DFT results

Within HSE06@PBE, a neutral Te vacancy defect (next to 3 Bi) in a sheet of GeBiSbTe4 (supercell size: 28 atoms) (remark: doubtful) is found to have an electron affinity of 4.23 eV.

Within PBEsol, a (11$\bar{2}$0)-oriented In$_{2}$GaAlN$_{4}$ surface in #160 (5.0 Å thick film) is found to have an electron affinity of 4.52 eV.

a (100)-oriented Ga$_{2}$BAs$_{3}$ surface in #44 (7.6 Å thick film) was studied in HSE06, where its electron affinity equals 4.08 eV.

Within r2SCAN, a (10$\bar{1}$0)-oriented ordered Sc$_{0.5}$Ga$_{0.5}$N surface in #166 (5.4 Å thick film) is found to have an electron affinity of 2.44 eV.

A two-dimensional structure of In$_{6}$TeSe$_{2}$S$_{3}$ in #8 (1 monolayer) was studied in r2SCAN+D3(BJ) (remark: doubtful), where its electron affinity equals 4.44 eV.

a (010)-oriented potassium nitrate phase IV surface in #62 (7.9 Å thick film) was studied in LDA, where its electron affinity equals 4.01 eV.

Within PBE, the (001) surface of β-RuP4 in P-1 (11.7 Å film) is found to have an electron affinity of 4.72 eV.

When HfO2 (phase not stated) is measured, the electron affinity is 2.7 eV. a (001)-oriented rutile hafnium oxide surface (4.8 Å thick film) was studied in PBEsol, where its electron affinity equals 2.19 eV.

Within HSEsol, the (11-20) surface of Al2PSb in P3m1 (8.2 Å film) is found to have an electron affinity of 3.73 eV.

Measurements on LiF (Fm-3m) find an electron affinity of 1 eV (nanostructure, 15 nm nanocrystalline film on Si(001), not epitaxial, (e). Within PBE+D3(BJ), a (110)-oriented B1 lithium fluoride surface (10.1 Å thick film) is found to have an electron affinity of 1.09 eV.

Within r2SCAN+rVV10, a (11$\bar{2}$0)-oriented GaAl$_{3}$AsSb$_{3}$ surface in #160 (6.5 Å thick film) is found to have an electron affinity of 4.87 eV.

Within r2SCAN+rVV10, a two-dimensional structure of Nb$_{2}$S$_{5}$ in #59 (1 monolayer) is found to have an electron affinity of 5.79 eV.

A two-dimensional structure of SnPtS$_{4}$ in #10 (1 monolayer) was studied in HSE06@PBE, where its electron affinity equals 4.63 eV.

In experiments on Ga2O3 (β), the electron affinity is 4 eV (bulk). Within LDA, a (0001)-oriented α-gallium oxide surface in #167 (13.4 Å thick film) is found to have an electron affinity of 4.43 eV.

Within PBEsol, a (11$\bar{2}$0)-oriented ordered Cd$_{0.5}$Hg$_{0.5}$S surface in #160 (6.3 Å thick film) is found to have an electron affinity of 4.57 eV.

a (100)-oriented GaB$_{2}$N$_{3}$ surface in #44 (5.4 Å thick film) was studied in rSCAN, where its electron affinity equals 3.39 eV.